Calculated properties

Q: What does PET-OMat-S (machine-learned potential) give for InGaAlSb3 [Amm2]?
A: The volume is 25.6 Å³ per atom.

Task: estimate the HSE06 result for N substituting for Se in Ag3TeSe3Br [R3m] (1 in 12) (remark: doubtful: it includes the strain energy of another functional's geometry).
Answer: substitution energy 3.69 eV

Task: estimate the r2SCAN+SOC result for the (100) surface of Pd2Au2Bi [P4/mbm] (d_slab = 10.8 Å) (remark: doubtful: it includes the strain energy of another functional's geometry).
Answer: surface energy 0.95 J/m²

Task: estimate the PBEsol result for neutral interstitial copper in Zn3Se2Te [P3m1] (24-atom supercell) (remark: doubtful).
Answer: net spin moment of the cell 0.000 μB and largest spin moment on one atom 0.000 μB

Task: estimate the HSE12 result for the (010) surface of NiCu2Sn4 [C2/m] (6.2 Å film).
Answer: calculated band gap 0.00 eV

Q: What does PBEsol give for ScNi4As2 [P42/mnm]?
A: The density of states within about 0.4 eV of the Fermi level is 0.722 states/eV per atom.

Task: estimate the HSE06 result for Al3BNP3 [Cm].
Answer: lattice constant a 11.67 Å, lattice constant b 3.495 Å, lattice constant c 6.163 Å, density 2.657 g/cm³, mean distance to the nearest neighbour 1.980 Å and β of the conventional cell 98.95 °

Task: estimate the HISS+SOC result for TaSn2PtSe8 [Pm].
Answer: density of states within about 0.4 eV of the Fermi level 0.158 states/eV per atom